We ran r2SCAN+SOC on MgPd2Zn in P4/mmm (P4/mmm order with 67% unlike pairs) (remark: doubtful: the k-mesh, or the interpolation on it, may be too coarse) and found that its density of states within about 0.4 eV of the Fermi level is 0.260 states/eV per atom and its energy relative to the Fm-3m order is -8.441 meV/atom. We ran AM05 on Fe12NiPd3 in Pm-3m and found that its density of states within about 0.4 eV of the Fermi level is 1.038 states/eV per atom, its spin polarisation near the Fermi level is -65.61 % and its largest spin moment on one atom is 2.843 μB. We ran HSE12s on La2Ni17 in R-3m, No. 166 (on the lattice of La2Fe17) and found that its density of states within about 0.4 eV of the Fermi level is 0.287 states/eV per atom, its spin polarisation near the Fermi level is -25.86 % and its largest spin moment on one atom is 1.066 μB. We ran DFT (PBEsol) on Co3Ga2SnGe in C2/c, No. 15 (spins ferromagnetic) and found that its density of states within about 0.4 eV of the Fermi level is 0.605 states/eV per atom, its spin polarisation near the Fermi level is -2.13 % and its largest spin moment on one atom is 0.357 μB.